| compound | case | method | remark | segregation energy from the same sort of site in bulk NiSi (negative if bound) (most stable site) [eV] |
|---|---|---|---|---|
| substitutional Cl (Si site) at the (110) twin boundary of NiSi in the MnP structure | segregant areal density 1.47 nm^-2 | r2SCAN | not checked against measurements | -0.49 |